First-principles data

With r²SCAN on r²SCAN+rVV10 geometries, we obtain for a free-standing (110) film of 6 cation layers cut from rutile (P42/mnm) TiO2 (2×1 cell, bare, doped with 2 Gd for Ti and 1 O vacancy per 38 Å² cell, dopants in the outermost cation layer) (remark: not checked against measurements; includes a lasting rearrangement of the host) a solution energy (taking up bixbyite Gd2O3 and giving off rutile TiO2) of 0.338 eV per Gd and a change on doping in the vacuum-level step (face near the dopants minus far face) of -0.49 eV.